Simulation summary

compound	symmetry	case	method	result
orthorhombic Al$_8$Rh$_2$Ti	Immm	neutral Rh vacancy defect, simulation box of 33 atoms	r2SCAN	D(E) averaged from about 0.4 eV below to about 0.4 eV above E$_F$ 0.332 states/eV per atom
monoclinic Sr$_5$N$_2$Se$_2$(100) slab	C2/m	thickness t = 11.5 Å	r²SCAN+D4	E$_{vac}$ − E$_{VBM}$ 3.31 eV
cubic Tl$_3$Ca(111) slab	Pm-3m	thickness t = 22.0 Å	HSE06	electron work function 3.55 eV
Mg2Sc3Pd4	-	(0001) film, about 9 Å thick (on the ordered crystal's own axes)	HSE06	D(E) averaged from about 0.2 eV below to about 0.2 eV above E$_F$ 0.551 states/eV per atom